{"compound": "TiO(C2H4NO2)(OH)2(H2O)⁻ (aq)", "system": "octahedral, singlet, ligand bound by 1 amine N and 1 carboxyl O; ligand, in any protonation state: glycinate", "method": "B3LYP-D4/C-PCM with 12 explicit outer waters", "number of hydrogen bonds accepted from the outer waters": 7}
{"compound": "gas-phase reaction vtms → Si(CH3)3 + CH2CH", "system": "vtms: vinyltrimethylsilane, SiC5H12", "method": "optB88-vdW//PBE0-D3(BJ)", "remark": "not checked against measurements", "reaction enthalpy at 298 K [kJ/mol]": 394.7}
{"compound": "B out-diffusion at the Rh(111) surface", "system": "1.8 B atoms/nm², from its most stable site up to 2.15 Å deep to that on the surface", "method": "rev-vdW-DF2 + harmonic transition-state theory", "remark": "not checked against measurements", "log10 of the rate constant in s⁻¹ (200 °C)": -3.2, "log10 of the rate constant in s⁻¹ (300 °C)": -0.3, "log10 of the rate constant in s⁻¹ (400 °C)": 1.7}
{"compound": "loss of one H atom from adsorbed AlH(CH3)2 to the Al/Ni-terminated NiAl(110) surface, leaving Al(CH3)2* and H*", "method": "rev-vdW-DF2", "Al-H distance in the transition state (breaking bond) [Å]": 2.54, "magnitude of the transition state's imaginary frequency (rigid slab) [cm-1]": 326, "net Bader charge on the adsorbate in the transition state [e]": 0.12, "zero-point correction to the forward barrier [eV]": -0.05}